Calculated properties

formula	case	method	remark	result	expt.
Si→Sb substitution at the ZrSi(001)/Si(111) junction interface	1.95×10¹⁴ per cm²	hybrid DFT (HSE06)	the Fermi level reaches a band edge; an idealized interface; the same calculation in r2SCAN failed its lab check	n-type Schottky barrier ΦBn 0.03 eV; SBH for holes 1.12 eV	-
P-6m2 NbN(10-11) on Pnma BaCu2S2(100)	-	r²SCAN+rVV10 with HSE06 band edges	this method failed a lab check: a barrier's change between two metals on one substrate	n-type SBH 0.94 eV; p-type SBH 1.09 eV	-
6H SiC (10-10) contacted by Mo3B2 (100)	-	r²SCAN+rVV10 with HSE06 band edges	this method failed a lab check: a barrier's change between two metals on one substrate	n-type SBH 1.27 eV; p-type SBH 1.64 eV	-
amorphous Y2O3 on In2AsP	-	r²SCAN with hybrid band edges	a learned potential made the glass; this method failed its lab check	conduction band discontinuity (barrier for electrons) 2.58 eV; valence band discontinuity (barrier for holes) 2.14 eV	-
monoclinic HfZrO4 (001) [ferroelectric hafnia (100)] contacted by cubic TaN (100)	-	r²SCAN+rVV10 with HSE06 band edges	this method failed a lab check: a barrier's change between two metals on one substrate	n-type SBH 1.06 eV; p-type SBH 4.66 eV	-
AlGaN2 (000-1) covered by HfRu	-	r²SCAN with HSE06 band edges	this method failed its lab check	n-type SBH 1.49 eV; p-type SBH 2.69 eV	-
monolayer GaTe on Sb(0001)	-	r²SCAN+rVV10 with HSE06 band edges	this method failed a lab check: a barrier's change between two contacts, against spectra	n-type SBH 0.442 eV; p-type SBH 1.68 eV	-
film of a-Ba2Nd2O5 on 4H-SiC	-	r²SCAN with hybrid band edges	a learned potential made the glass; this method failed a lab check: barrier for electrons; 4f levels left out	conduction band discontinuity (barrier for electrons) -0.158 eV	-
substitutional Zr on the Ni site at the NiGe(010)/Ge(001) interface	1.55×10¹⁴ per cm²	hybrid DFT (HSE06)	another sort of site lies lower; a lone dopant may differ; an idealized interface; the same calculation in r2SCAN failed its lab check	n-type Schottky barrier ΦBn 0.67 eV; SBH for holes 0.08 eV	-
ZnV2O6 (201) contacted by TiC (100)	-	r²SCAN+rVV10 with HSE06 band edges	this method failed a lab check: a barrier's change between two metals on one substrate	n-type SBH 0.46 eV; p-type SBH 3.12 eV	-
AlGaSb2 (001) covered by Sb	-	r²SCAN with HSE06 band edges	this method failed a lab check: a barrier's change between two contacts on one III–V crystal; this method failed a lab check: a barrier's change between two nitrides or other such compounds on Si or Ge	n-type SBH 0.46 eV; p-type SBH 0.39 eV	-
film of a-ScO1.29N0.14 on Si	-	r²SCAN with hybrid band edges	a learned potential made the glass; this method failed its lab check	conduction band discontinuity (barrier for electrons) 1.734 eV; valence band discontinuity (barrier for holes) 2.204 eV	-
TiO2 (101) (rutile structure) with a Pd (111) overlayer	-	r²SCAN+rVV10 with HSE06 band edges	-	n-type SBH 0.82 eV	Pd on TiO2: Schottky barrier for electrons 0.67 eV (initial value in air, before hydrogen exposure)
InAlAs2 (001) covered by α-FeSi2	-	r²SCAN with HSE06 band edges	this method failed a lab check: a barrier's change between two contacts on one III–V crystal; this method failed a lab check: a barrier's change between two nitrides or other such compounds on Si or Ge	n-type SBH 0.45 eV; p-type SBH 0.91 eV	-
Fm-3m TiC(100) on F-43m CdTe(100)	-	r²SCAN+rVV10 with HSE06 band edges	this method failed a lab check: a barrier's change between two metals on one substrate	n-type SBH 1.00 eV; p-type SBH 0.29 eV	-
LaB6 on β-Ga2O3(001)	-	r²SCAN with HSE06 band edges	this method failed its lab check	n-type SBH -0.13 eV; p-type SBH 4.31 eV	-